First-principles data

When the (100) CrAs2 surface (C2/m) (film thickness 3.8 Å) is calculated with PBEsol, the avg. NN distance rNN is 2.440 angstrom, the slab thickness between the outermost nuclei is 2.308 angstrom and the minimum interatomic distance is 2.435 angstrom.